## FeZn3 (R-3m), u: 6.6, double counting: fixed, bands: pbesol, kelvin: 600
PBEsol+DMFT at 600 K with U = 6.6 eV and a fixed double counting, paramagnetic, with an assumed rate for phonons results
paramagnetic ρ_DMFT(600 K): 152 μΩ cm
Seebeck coefficient S of the paramagnetic phase at T = 600 K from DMFT: -45 uV/K